Simulation summary

| compound | space group | case | functional | remark | result |
|---|---|---|---|---|---|
| isolated P atom on unsupported monolayer WS2 (1H phase) with one upper-surface S vacancy | - | - | RPBE-D3(0) on r²SCAN+rVV10 geometries | barely checked against measurements | Eb (most stable site, vs. free atom, positive when bound) 4.33 eV; energy of the most stable site referenced to the pristine-sheet adatom -3.62 eV |
| single Ga atom on freestanding 1T-PtSe2 monolayer with two Se vacancies at nearest sites on opposite faces | - | - | r²SCAN+rVV10 | this method missed its lab check; may not be converged | Eb at the lowest-energy site, relative to the free atom (positive = bound) 4.26 eV; energy at the penetration transition state, referenced to the free atom -3.25 eV; relative energy of the deepest site (zero: Ga atom in its bulk) -1.23 eV; energy at the through-sheet saddle point with respect to bulk gallium -0.22 eV; most favourable site energy, adatom on the perfect sheet taken as zero -2.50 eV; saddle-point energy for permeation through the sheet, relative to an adatom on the pristine sheet -1.49 eV |
| ruthenium (Ru) | P63/mmc | Si-F complex (substitutional Si and off-center substitutional F on two Ru sites), separated by 3.23 Å, their lattice sites by 2.65 Å, no host atom adjacent to both, 3 Ru around F, 96-site supercell | RPBE on rescaled r²SCAN geometries | the same calculation in r2SCAN missed its lab check on indium's pairs in Cu and Ag; may include binding to the vacancy beside F; the interaction reaches far, so further shells and periodic images may matter | binding energy (positive for attraction) 0.307 eV |
| one Cl atom on free-standing graphene with a divacancy whose 4 rim atoms are replaced by N and O in turn | - | - | r²SCAN+rVV10 | barely checked against measurements | Eb (most stable site, vs. free atom, positive when bound) 1.42 eV; E(adsorbed) − E(sheet) − ½E(Cl2), deepest site -0.13 eV; energy of the most stable site referenced to the pristine-sheet adatom -0.54 eV |
| single C atom interacting with a perfect free-standing graphene monolayer | - | - | RPBE-D3(0) on r²SCAN+rVV10 geometries | barely checked against measurements | Eb (most stable site, vs. free atom, positive when bound) 1.13 eV |
| one zinc atom on free-standing monolayer 1H-MoTe2 with oxygen in place of one tellurium of the upper face | - | - | rev-vdW-DF2 on r²SCAN+rVV10 geometries | the same calculation in r2SCAN+rVV10 missed its lab check | Eb at the lowest-energy site, relative to the free atom (positive = bound) 0.38 eV; energy at the penetration transition state, referenced to the free atom 2.36 eV; most favourable site energy, adatom on the perfect sheet taken as zero -0.24 eV; saddle-point energy for permeation through the sheet, relative to an adatom on the pristine sheet 2.50 eV |
| one zirconium atom on free-standing monolayer 1H-TaS2 with oxygen in place of one sulfur of the upper face | - | - | rev-vdW-DF2 | the same calculation in r2SCAN+rVV10 missed its lab check | Eb at the lowest-energy site, relative to the free atom (positive = bound) 8.03 eV; energy at the penetration transition state, referenced to the free atom -4.43 eV; relative energy of the deepest site (zero: Zr atom in its bulk) -1.68 eV; energy at the through-sheet saddle point with respect to bulk zirconium 1.92 eV; most favourable site energy, adatom on the perfect sheet taken as zero -0.55 eV; saddle-point energy for permeation through the sheet, relative to an adatom on the pristine sheet 3.05 eV |
| molybdenum (Mo) | Im-3m | Ta_Mo-H_i pair, 108-atom host supercell | DFT-r2SCAN | not checked against measurements | Eb of the most stable configuration found (Eb > 0 for attraction) 0.050 eV |
| aluminum (Al) | Fm-3m | substitutional Mn-Ti pair (both on Al sites), 108-atom host supercell | DFT-r2SCAN | this method missed its lab check on indium's pairs in Cu and Ag; may not be converged with the k-mesh | Eb of the most stable configuration found (Eb > 0 for attraction) 0.039 eV |
| copper (Cu) | Fm-3m | substitutional Mo-Ti pair (both on Cu sites), separated by 3.60 Å, their lattice sites by 3.57 Å, 4 host atoms adjacent to both, 108-site supercell | PBEsol on rescaled r²SCAN geometries | the same calculation in r2SCAN missed its lab check on indium's pairs in Cu and Ag; the interaction reaches far, so further shells and periodic images may matter | binding energy (positive for attraction) 0.107 eV |
| rhodium metal (Rh) | Fm-3m | F-O complex (off-center substitutional F at the Rh site, interstitial O), supercell of 108 sites, d(F–O) = 2.81 Å, no host neighbors in common, CN(F–Rh) = 3, CN(O–Rh) = 4 | DFT-r2SCAN | not checked against measurements; may include binding to the vacancy beside F; the interaction reaches far, so further shells and periodic images may matter | binding energy (positive for attraction) 0.355 eV |
| one W atom on a perfect, vacancy-free 1T-PtSe2 ML sheet (freestanding) | - | - | RPBE on r²SCAN+rVV10 geometries | the same calculation in r2SCAN+rVV10 missed its lab check; may not be converged; at its deepest site the atom has taken the place of one Pt, which it pushed off | Eb at the lowest-energy site, relative to the free atom (positive = bound) 5.04 eV |